DFT results

1. monoclinic lithium thallium zinc selenide (LiTlZnSe2) (C2/m), (0 1 0) surface, 6.2 Å film: HSE06 theoretical Eg^dir 2.579 eV
2. cubic Ag-In-Bi compound AgInBi (F-43m): MS-B86bl DOS within ~0.4 eV of EF 0.518 states/eV per atom
3. monoclinic magnesium metagermanate (P21/m): PBEsol+D3(BJ) (remark: doubtful: it includes the strain energy of another functional's geometry) ΔHf -2.16 eV/atom [experimental value: MgGeO3 (phase not stated): formation enthalpy -1208.3 kJ/mol (298 K)]
4. TiAl3-type Pd3In (I4/mmm), Ga replacing In, 1 in 8: PBEsol ΔE_sub 0.00 eV
5. Nb4Mn4Ru4AlGa3 (P-43m): r²SCAN total magnetic moment per atom 0.25 μB/atom
6. tetragonal Pb4CdS3Se2 (I4mm): PET-MAD-S 1.6 (machine-learned potential) ΔHf -0.68 eV/atom
7. tetragonal scheelite BVO (I41/a), As replacing Bi, 1 in 4: optB88-vdW (remark: doubtful: it includes the strain energy of another functional's geometry) ΔE_sub 1.91 eV
8. monoclinic lanthanum palladium platinum silicide (La4PdPt3Si4) (C2): AM05 DOS within ~0.4 eV of EF 0.666 states/eV per atom
9. rhombohedral ruthenium lead boride (Ru8PbB9) (R3m), close pair: r²SCAN d_min(Pb–Pb) 2.800 Å
10. monoclinic Zr-Co-Bi compound Zr3CoBi (P21/m): PBEsol Debye characteristic temperature from elastic data 275.6 K
11. (1 0 0) orthorhombic Ga3N2P surface (Imm2), 5.1 Å film: BEEF-vdW theoretical Eg^dir 1.526 eV
12. Ca2Pt4CuGe3 (P-4m2), neutral Cu-on-Ge antisite (4-fold site), 30-atom cell: r2SCAN+SOC DOS within ~0.4 eV of EF 0.447 states/eV per atom